Compound, Case, Method, Remark, Transition level ε(+1/-1) measured down from the CBM [eV]
one Cl atom replacing one O atom in a-InGaZnO₄ cooled at a rate of 3 K ps⁻¹, "on O site, pre-defect bond distances to Ga/Zn/In = 1.87/2.06/2.12 Å", HSE06 hybrid DFT, a learned potential made the glass; not checked against measurements; one site in one model, -0.76